DFT results

## Ba8Au3Zn (R-3m)
r2SCAN+rVV10 results
area-normalized exfoliation energy: 28.8 meV Å⁻²
E_exf: 189 meV atom⁻¹
single-layer electronic density of states at the Fermi energy: 0.67 per eV per atom
Φ_monolayer: 2.57 eV
geometric thickness of one layer (without vdW radii): 3.43 Å

## SrBi2O6 (P-31m), interstitial H, in equilibrium with the phases into which the crystal would decompose
r2SCAN with HSE06 band edges results
remark: further charges may be stable
E_form (EF at midgap): -0.57 eV

## Y₂Se₂S(011) slab (Immm), outermost layer Se, subsurface Y, from the bulk band edges
HSE06 hybrid DFT results
ionization potential (IP): 6.20 eV

## BaVN2 (Cmce), (021) surface, ending in VN2 over BaV
r2SCAN meta-GGA results
vertical relaxation of surface vanadium (negative towards the centre of the slab): -0.20 Å
vertical relaxation of surface nitrogen (negative towards the centre of the slab): -0.49 Å